1. NaSrRhF6 (P312): LDA (remark: doubtful: it includes the strain energy of another functional's geometry) energy of formation -2.78 eV/atom
2. NiCo4Fe3B4 (Amm2), aluminum incorporated on the cobalt sublattice (next to 4 B, 2 Co and 9 Fe), 1/12 substitution: r2SCAN substitution energy 0.09 eV
3. Nb2VW (Fm-3m), (110) surface, 4.5 Å film: r2SCAN density of states within about 0.2 eV of the Fermi level 1.556 states/eV per atom
4. SrMo2Si2C (P4/mmm), neutral Mo interstitial, 24-atom cell: HSE06 density of states within about 0.4 eV of the Fermi level 0.314 states/eV per atom
5. VTi3Zr2N8 (Cm): PET-OMat-S (machine-learned potential) energy of formation -1.44 eV/atom
6. MnK2H6 (Fm-3m): r2SCAN+SOC largest spin moment on one atom 3.140 μB, largest orbital moment on one atom, in size 0.003 μB
7. Bi2Hg (P-3m1), (0001) surface, 10.7 Å slab: r2SCAN work function 4.35 eV
8. Fe2MnSi (Fm-3m): PBEsol elastic constant C44 185.4 GPa, largest spin moment on one atom 2.414 μB, Poisson's ratio (Hill average) 0.370